First-principles data

PET-OMAD-S (machine-learned potential) gives SrAl2Bi2 [P63/mmc] a formation energy of -0.26 eV/atom.
PBEsol gives tetragonal NaCu2VSe4 [P-42m] a formation energy of -0.58 eV/atom.